Simulation summary

When SrP [P-62m] is calculated with derived from diffusion Monte Carlo on cohesion (with LDA's fixed nodes) and from the RPA on formation and cohesion (on r²SCAN's orbitals), the RPA underestimate of E_coh is 0.03 eV/atom.
When Li3TbBi2 [P-3m1] is calculated with DFT-r2SCAN, the E_f is -0.8 eV/atom.
We ran DFT-r2SCAN on Rb2W2O7 [P21/c] and found that its B0 is 56 GPa.
We ran DFT-r2SCAN on Ta11Al4 [P2/m] and found that its density is 13.42 g/cm3, its energy above the convex hull of competing phases is 26 meV per atom, its cohesion energy is 7.01 eV/atom and its DOS at EF is 0.64 per eV per atom.
We ran DFT-r2SCAN on Sm3CoGa2 [Pnma] and found that its density is 7.51 g/cm3, its energy above the convex hull of competing phases is 47 meV per atom and its DOS at EF is 0.76 per eV per atom.
When a Ca2TiO4(110) slab [I4/mmm] is calculated with DFT-r2SCAN (remark: may be polar), the surface energy σ is 2.7 J/m².
When a D022 VPt3(111) slab is calculated with DFT-r2SCAN, the E_vac − EF is 5.0 eV.
When InAlO2 [R-3m] is calculated with DFT-r2SCAN, the calculated bandgap is 0.0 eV.
We ran DFT-r2SCAN on PrPdSn [Pnma] and found that its B0 is 88 GPa.
When Sr2CuO3 [Immm] is calculated with r²SCAN+U, the E_f is -2.4 eV/atom.
We ran DFT-r2SCAN on CrNiAs2 [Pnnm] and found that its E_f is -0.3 eV/atom.
When SrLaTe2 [P-3m1] (wavelength: 633, thickness: 10) is calculated with DFT-r2SCAN, the smallest principal plasma frequency ħω_p is 0.42 eV, the plasma frequency anisotropy ωp,mid/ωp,max along the principal axes is 1, the spectral width of the transparent region above the lowest plasmon frequency is 0.00 eV, the optical reflectivity at a wavelength of 633 nm is 14 %, the Q_LSP (−ε′/ε″) at 633 nm is 0.00 and the lightness L* is 42.